compound; symmetry; case; method; result; expt.
Na2LiScSb2; #115; -; r2SCAN; "ρ 3.49 g/cm³; cohesive energy 2.93 eV/atom"; -
K2RuF6; #12; -; r²SCAN+rVV10; "ρ 3.83 g/cm³; formation energy ΔEcp relative to the most competing phases -105 meV/atom; cohesive energy 4.17 eV/atom"; -
KSb(AsO4)2; R-3; -; r2SCAN; "ρ 3.96 g/cm³; cohesive energy 4.17 eV/atom"; -
LaCoO3; #160; -; r²SCAN+U; "ρ 5.75 g/cm³; formation energy ΔEcp relative to the most competing phases 244 meV/atom; DOS at EF 0.06 per eV per atom"; LaCoO3 (perovskite, R-3c): density 7.3 g/cm³ (from unit-cell volume)
WB2PS3; #164; -; r²SCAN+rVV10; "ρ 5.25 g/cm³; formation energy ΔEcp relative to the most competing phases 42 meV/atom; cohesive energy 5.46 eV/atom"; -
Cu(NO3)2; C2/c; -; r2SCAN; "ρ 2.34 g/cm³; formation energy ΔEcp relative to the most competing phases 30 meV/atom; cohesive energy 3.73 eV/atom"; -
KPdBi2; #129; -; PBE; "ρ 7.06 g/cm³; formation energy ΔEcp relative to the most competing phases 105 meV/atom; cohesive energy 2.65 eV/atom; DOS at EF 0.54 per eV per atom"; -
Bi2InS4Cl; #12; -; r²SCAN+rVV10; "ρ 6.23 g/cm³; formation energy ΔEcp relative to the most competing phases -17 meV/atom; cohesive energy 3.39 eV/atom"; -
CoAsS; #31; -; r2SCAN; "ρ 6.25 g/cm³; formation energy ΔEcp relative to the most competing phases -65 meV/atom; cohesive energy 4.00 eV/atom"; CoAsS (cobaltite, Pca21): density 6.3 g/cm³ (given as specific gravity)
Mn5Si3-type Ta5Si3; -; -; r2SCAN; "ρ 12.90 g/cm³; formation energy ΔEcp relative to the most competing phases 122 meV/atom; cohesive energy 7.27 eV/atom; DOS at EF 0.54 per eV per atom"; density 13.06 g/cm³ (hexagonal)
Ba3V2S8; #166; without spin polarization; PBE; "ρ 3.18 g/cm³; cohesive energy 4.36 eV/atom"; -
LaRhP; #109; -; r2SCAN; "ρ 7.35 g/cm³; formation energy ΔEcp relative to the most competing phases -20 meV/atom; cohesive energy 5.65 eV/atom; DOS at EF 0.49 per eV per atom"; -
BaAuP; P63/mmc; -; r²SCAN+rVV10; "ρ 7.98 g/cm³; formation energy ΔEcp relative to the most competing phases -76 meV/atom; cohesive energy 4.23 eV/atom; DOS at EF 0.08 per eV per atom"; -
Be2SiO4; #58; -; r2SCAN; "ρ 3.59 g/cm³; formation energy ΔEcp relative to the most competing phases 157 meV/atom; cohesive energy 6.23 eV/atom"; Be2SiO4 (phenakite, R-3): density 2.95 g/cm³ (specific gravity)
Li2C3Se; #164; -; r2SCAN; "ρ 2.42 g/cm³; formation energy ΔEcp relative to the most competing phases 52 meV/atom; cohesive energy 5.42 eV/atom"; -
Sb2C6AsF9; #6; -; r2SCAN; "ρ 3.57 g/cm³; formation energy ΔEcp relative to the most competing phases 25 meV/atom; cohesive energy 5.00 eV/atom; DOS at EF 0.00 per eV per atom"; -